{"formula": "La6MgSn2S14", "sg": "P3", "case": "electron transport", "xc": "r2SCAN + SOC", "thermopower at room temperature for a doping level of 1e+18 cm⁻³ [μV/K]": -663, "thermopower at room temperature for a doping level of 1e+19 cm⁻³ [μV/K]": -465, "thermopower at room temperature for a doping level of 1e+20 cm⁻³ [μV/K]": -268, "thermopower at room temperature for a doping level of 1e+21 cm⁻³ [μV/K]": -76}